Relaxed structures from a DFT study of the reaction GaCl2* → GaCl* + Cl* (decomposition of an adsorbed fragment; the group's Cl moves to a surface Al atom that is three or more bonds from its site, and its Ga atom bonds to a surface N atom that is two bonds from its site) at two bonded surface atoms (Al-H and N-GaCl2) on otherwise clean AlN(10-10)

They can include metastable forms, forms that only their symmetry keeps from distorting, and reference structures, such as a clean host or a free molecule. Many lattices were held, and may come from another functional. Learned potentials proposed many of the starting structures, and made any amorphous part.

A slab (48 Al, 2 Cl, 1 Ga, 17 H and 48 N atoms), relaxed in r2SCAN+rVV10 with the first 48 atoms held:
116
Lattice="12.4152 0 0 0 9.9456 0 0 0 25" pbc="T T F"
H 0 4.48 6
H 3.104 4.48 6
H 6.208 4.48 6
H 9.311 4.48 6
H 0 9.453 6
H 3.104 9.453 6
H 6.208 9.453 6
H 9.311 9.453 6
H 0 2.213 6.542
H 3.104 2.213 6.542
H 6.208 2.213 6.542
H 9.311 2.213 6.542
H 0 7.186 6.542
H 3.104 7.186 6.542
H 6.208 7.186 6.542
H 9.311 7.186 6.542
Al 0 0 7.501
Al 3.104 0 7.501
Al 6.208 0 7.501
Al 9.311 0 7.501
N 0 1.898 7.501
N 3.104 1.898 7.501
N 6.208 1.898 7.501
N 9.311 1.898 7.501
Al 0 4.973 7.501
Al 3.104 4.973 7.501
Al 6.208 4.973 7.501
Al 9.311 4.973 7.501
N 0 6.871 7.501
N 3.104 6.871 7.501
N 6.208 6.871 7.501
N 9.311 6.871 7.501
Al 1.552 2.486 8.397
Al 4.656 2.486 8.397
Al 7.76 2.486 8.397
Al 10.863 2.486 8.397
N 1.552 4.385 8.397
N 4.656 4.385 8.397
N 7.76 4.385 8.397
N 10.863 4.385 8.397
Al 1.552 7.459 8.397
Al 4.656 7.459 8.397
Al 7.76 7.459 8.397
Al 10.863 7.459 8.397
N 1.552 9.357 8.397
N 4.656 9.357 8.397
N 7.76 9.357 8.397
N 10.863 9.357 8.397
N 1.555 1.883 10.179
N 4.652 1.877 10.169
N 7.757 1.881 10.177
N 10.862 1.881 10.179
Al 1.554 4.942 10.198
Al 7.766 4.946 10.183
Al 10.863 4.939 10.204
Al 4.651 4.95 10.178
N 1.559 6.849 10.182
N 4.655 6.85 10.173
N 10.862 6.848 10.182
N 7.752 6.851 10.182
Al 1.551 9.915 10.192
Al 4.653 9.914 10.191
Al 7.76 9.915 10.191
Al 10.863 9.913 10.195
Al 0.002 2.484 11.046
Al 9.308 2.484 11.044
Al 0.004 7.456 11.049
Al 9.307 7.457 11.049
Al 3.115 2.475 11.059
Al 6.194 2.468 11.05
N 0.005 4.369 11.098
N 3.12 4.368 11.097
N 6.203 4.361 11.055
N 9.302 4.371 11.103
Al 3.117 7.463 11.064
Al 6.191 7.472 11.057
N -0.001 9.342 11.082
N 3.1 9.344 11.072
N 6.209 9.348 11.068
N 9.311 9.342 11.083
Al 6.253 4.959 12.832
N 3.1 1.859 12.867
N 6.202 1.855 12.859
N 9.308 1.861 12.878
N 12.413 1.857 12.878
Al 3.08 4.951 12.919
N 0.002 6.823 12.888
N 3.122 6.834 12.883
N 6.19 6.839 12.877
N 9.302 6.822 12.891
Al 3.104 9.895 12.935
Al 6.202 9.897 12.932
Al 0.003 4.925 12.975
Al 9.302 4.926 12.982
Al 0.001 9.898 12.952
Al 9.309 9.902 12.951
Al 1.557 2.583 13.517
Al 7.744 2.574 13.511
Al 10.862 2.592 13.524
Al 1.564 7.568 13.522
Al 7.745 7.579 13.518
Al 10.861 7.569 13.523
Al 4.649 2.396 13.719
N 1.572 4.338 13.742
N 4.698 4.315 13.674
N 7.713 4.338 13.745
N 10.859 4.342 13.739
Al 4.65 7.566 13.71
N 1.552 9.319 13.711
N 4.654 9.35 13.692
N 7.755 9.327 13.71
N 10.861 9.32 13.716
H 4.679 2.435 15.401
Ga 5.158 4.402 15.466
Cl 4.596 6.691 15.856
Cl 6.258 4.066 17.241

A slab (48 Al, 2 Cl, 1 Ga, 17 H and 48 N atoms), relaxed in r2SCAN+rVV10 with the first 48 atoms held:
116
Lattice="12.4152 0 0 0 9.9456 0 0 0 25" pbc="T T F"
H 0 4.48 6
H 3.104 4.48 6
H 6.208 4.48 6
H 9.311 4.48 6
H 0 9.453 6
H 3.104 9.453 6
H 6.208 9.453 6
H 9.311 9.453 6
H 0 2.213 6.542
H 3.104 2.213 6.542
H 6.208 2.213 6.542
H 9.311 2.213 6.542
H 0 7.186 6.542
H 3.104 7.186 6.542
H 6.208 7.186 6.542
H 9.311 7.186 6.542
Al 0 0 7.501
Al 3.104 0 7.501
Al 6.208 0 7.501
Al 9.311 0 7.501
N 0 1.898 7.501
N 3.104 1.898 7.501
N 6.208 1.898 7.501
N 9.311 1.898 7.501
Al 0 4.973 7.501
Al 3.104 4.973 7.501
Al 6.208 4.973 7.501
Al 9.311 4.973 7.501
N 0 6.871 7.501
N 3.104 6.871 7.501
N 6.208 6.871 7.501
N 9.311 6.871 7.501
Al 1.552 2.486 8.397
Al 4.656 2.486 8.397
Al 7.76 2.486 8.397
Al 10.863 2.486 8.397
N 1.552 4.385 8.397
N 4.656 4.385 8.397
N 7.76 4.385 8.397
N 10.863 4.385 8.397
Al 1.552 7.459 8.397
Al 4.656 7.459 8.397
Al 7.76 7.459 8.397
Al 10.863 7.459 8.397
N 1.552 9.357 8.397
N 4.656 9.357 8.397
N 7.76 9.357 8.397
N 10.863 9.357 8.397
N 1.551 1.883 10.178
N 4.645 1.872 10.166
N 7.771 1.872 10.166
N 10.865 1.883 10.177
Al 1.559 4.946 10.215
Al 10.857 4.946 10.215
Al 4.64 4.959 10.169
Al 7.776 4.959 10.169
N 1.561 6.851 10.188
N 4.663 6.853 10.179
N 7.752 6.853 10.179
N 10.854 6.851 10.189
Al 1.552 9.909 10.195
Al 4.65 9.903 10.189
Al 7.766 9.903 10.189
Al 10.864 9.909 10.195
Al 0 2.488 11.047
Al 3.102 2.485 11.038
Al 6.208 2.451 10.998
Al 9.314 2.485 11.038
N 6.208 4.342 11.007
N 0 4.372 11.107
N 3.133 4.372 11.132
N 9.282 4.372 11.131
Al 0 7.454 11.058
Al 3.124 7.457 11.081
Al 6.208 7.477 11.084
Al 9.292 7.457 11.081
N 0 9.342 11.082
N 3.1 9.344 11.076
N 9.315 9.344 11.076
N 6.208 9.35 11.055
Al 6.209 4.974 12.728
N 6.208 1.837 12.814
N 0.001 1.859 12.877
N 3.102 1.868 12.866
N 9.314 1.868 12.865
N 0.001 6.828 12.904
N 3.133 6.836 12.902
N 6.208 6.841 12.886
N 9.283 6.836 12.901
Al 3.115 9.889 12.94
Al 6.208 9.866 12.918
Al 9.301 9.888 12.939
Al 0.001 4.931 12.99
Al 3.126 4.958 13.012
Al 9.29 4.957 13.011
Al 0 9.896 12.951
Al 4.675 2.514 13.491
Al 7.742 2.514 13.491
Al 1.551 2.591 13.523
Al 10.865 2.59 13.524
Al 1.57 7.57 13.537
Al 10.846 7.569 13.537
N 10.843 4.34 13.749
N 1.557 9.327 13.709
N 10.859 9.326 13.708
N 4.661 9.353 13.694
N 7.755 9.353 13.694
N 1.574 4.339 13.751
N 4.789 4.305 13.782
N 7.628 4.305 13.781
Al 4.665 7.56 13.758
Al 7.751 7.56 13.759
Ga 6.206 4.754 15.264
Cl 4.6 6.651 15.817
Cl 7.817 6.651 15.816
H 6.204 3.897 16.54

A slab (48 Al, 2 Cl, 1 Ga, 17 H and 48 N atoms), relaxed in r2SCAN+rVV10 with the first 48 atoms held:
116
Lattice="12.4152 0 0 0 9.9456 0 0 0 25" pbc="T T F"
H 0 4.48 6
H 3.104 4.48 6
H 6.208 4.48 6
H 9.311 4.48 6
H 0 9.453 6
H 3.104 9.453 6
H 6.208 9.453 6
H 9.311 9.453 6
H 0 2.213 6.542
H 3.104 2.213 6.542
H 6.208 2.213 6.542
H 9.311 2.213 6.542
H 0 7.186 6.542
H 3.104 7.186 6.542
H 6.208 7.186 6.542
H 9.311 7.186 6.542
Al 0 0 7.501
Al 3.104 0 7.501
Al 6.208 0 7.501
Al 9.311 0 7.501
N 0 1.898 7.501
N 3.104 1.898 7.501
N 6.208 1.898 7.501
N 9.311 1.898 7.501
Al 0 4.973 7.501
Al 3.104 4.973 7.501
Al 6.208 4.973 7.501
Al 9.311 4.973 7.501
N 0 6.871 7.501
N 3.104 6.871 7.501
N 6.208 6.871 7.501
N 9.311 6.871 7.501
Al 1.552 2.486 8.397
Al 4.656 2.486 8.397
Al 7.76 2.486 8.397
Al 10.863 2.486 8.397
N 1.552 4.385 8.397
N 4.656 4.385 8.397
N 7.76 4.385 8.397
N 10.863 4.385 8.397
Al 1.552 7.459 8.397
Al 4.656 7.459 8.397
Al 7.76 7.459 8.397
Al 10.863 7.459 8.397
N 1.552 9.357 8.397
N 4.656 9.357 8.397
N 7.76 9.357 8.397
N 10.863 9.357 8.397
N 1.549 1.883 10.175
N 4.65 1.873 10.162
N 7.773 1.874 10.169
N 10.868 1.878 10.176
Al 1.56 4.946 10.216
Al 4.636 4.962 10.166
Al 7.775 4.96 10.172
Al 10.865 4.951 10.219
N 1.548 6.845 10.172
N 4.66 6.853 10.159
N 7.749 6.854 10.192
N 10.859 6.854 10.215
Al 1.546 9.909 10.194
Al 4.649 9.908 10.184
Al 7.768 9.902 10.189
Al 10.868 9.899 10.199
Al 3.103 2.48 11.032
Al 6.205 2.453 10.994
Al 9.323 2.482 11.032
N 6.206 4.345 11.019
Al 3.104 7.464 11.045
Al 0.004 2.488 11.05
N 0.002 4.375 11.117
N 3.14 4.359 11.127
N 9.284 4.373 11.138
Al 0.026 7.447 11.107
Al 6.184 7.481 11.072
Al 9.291 7.452 11.1
N 0 9.335 11.083
N 9.312 9.337 11.084
N 3.102 9.353 11.059
N 6.209 9.354 11.053
Al 6.197 4.991 12.733
N 6.203 1.845 12.816
N 3.12 6.823 12.784
N 0.004 1.845 12.871
N 3.113 1.874 12.855
N 9.329 1.854 12.857
N 6.152 6.848 12.88
Al 3.105 9.894 12.925
Al 6.2 9.868 12.91
Al 9.308 9.874 12.943
Al 0.019 4.939 13.012
Al 9.311 4.947 13.01
Al 3.113 4.969 12.994
N 0.045 6.835 12.975
N 9.26 6.83 12.966
Al 0.016 9.873 12.951
Al 4.668 2.525 13.497
Al 7.758 2.488 13.461
Al 1.555 2.568 13.524
Al 10.879 2.578 13.52
Al 10.868 7.561 13.564
N 1.586 4.315 13.747
Al 1.67 7.543 13.731
Al 4.556 7.572 13.727
Al 7.68 7.566 13.731
N 1.567 9.331 13.699
N 10.862 9.32 13.714
N 4.659 9.359 13.681
N 7.748 9.354 13.704
N 4.806 4.325 13.841
N 7.649 4.282 13.775
N 10.852 4.328 13.759
Ga 6.311 4.536 15.226
Cl 3.221 7.07 15.635
Cl 7.044 6.689 15.835
H 6.231 3.685 16.503
